{"compound": "C4H2CdN2O2", "space_group": "C2/c, monoclinic", "method": "r²SCAN+rVV10", "Bader partial charge averaged over Cd sites [e]": 1.35, "Bader partial charge averaged over C sites [e]": 0.65, "Bader partial charge averaged over O sites [e]": -1.27, "Bader partial charge averaged over N sites [e]": -0.80, "Bader partial charge averaged over H sites [e]": 0.10}
{"compound": "K3Ce2AcSe6", "space_group": "C2/m, monoclinic", "method": "r²SCAN+rVV10", "cell volume per atom [A^3/atom]": 32.1}
{"compound": "HfPd6Bi", "space_group": "P4/mmm, tetragonal", "method": "r²SCAN", "EFG tensor eigenvalue Vzz for Hf [×10²¹ V/m²]": 1.14, "Hf-site field-gradient asymmetry parameter": 0.00, "modulus of the hafnium nuclear quadrupole coupling e²Qq/h [MHz]": 93.2, "Hf NQR frequency ν_NQR (highest line) [MHz]": 20.0, "EFG tensor eigenvalue Vzz for Bi [×10²¹ V/m²]": 11.7, "Bi-site field-gradient asymmetry parameter": 0.00}
{"compound": "Zr4InAlN2", "space_group": "P-6m2", "method": "r²SCAN", "density of states at the Fermi level [per eV per atom]": 0.36}